HSE predicts that an O vacancy near the interface of amorphous HfO2 on amorphous InGaZn4O7 (0.6 Å into the amorphous InGaZn4O7 from interface 1, at a site bonded to 1 Ga + 1 Hf + 1 Zn) (remark: one site in one model; one charge is only metastable; the glass itself may hold the carrier; not converged with the cell's size; this method missed its lab check; includes rebonding) has a vertical trap level E_T − E_V(a-InGaZn4O7) for charge 0 → +1 of 1.11 eV, an E_rel (q: 0 → +1, after the vertical transition) of 1.42 eV and a ΔQ (+1/0) of 15.3 amu^½ Å.
HSE predicts that O vacancy near the amorphous Al2O3/amorphous InGaZn4O7 interface (5.1 Å into the amorphous Al2O3 from interface 2, at a site bonded to 3 Al) (remark: one site in one model; one charge is only metastable; this method missed its lab check; includes rebonding) has a vertical trap level E_T − E_V(a-InGaZn4O7) for charge 0 → +1 of 1.50 eV, an E_rel (q: 0 → +1, after the vertical transition) of 1.95 eV and a ΔQ (+1/0) of 4.6 amu^½ Å.